{"compound": "AgTeI", "space_group": "C2/m", "method": "HISS+SOC", "remark": "doubtful", "CBM effective mass [mₑ]": 0.24}
{"compound": "CsRb2TcO4", "space_group": "I-42m", "method": "DFT-HSE06", "CBM effective mass [mₑ]": 1.11}
{"compound": "NiBaO2", "space_group": "P3121", "method": "r2SCAN+rVV10", "CBM effective mass [mₑ]": 0.76}
{"compound": "Ta4Pt4Al3In", "space_group": "P-43m", "method": "TASK", "CBM effective mass [mₑ]": 0.22}
{"compound": "Nb3TeCl7", "space_group": "P-3m1", "method": "r2SCAN+rVV10", "CBM effective mass [mₑ]": 4.53}
{"compound": "BaBrI", "space_group": "P-62m", "method": "DFT-r2SCAN", "CBM effective mass [mₑ]": 0.58}
{"compound": "SnS2", "space_group": "R-3m", "system": "sheet, 3 layers", "method": "rVV10", "CBM effective mass [mₑ]": 0.50}
{"compound": "Al2Ga3B3P8", "space_group": "P222", "method": "MGGAC", "CBM effective mass [mₑ]": 0.40}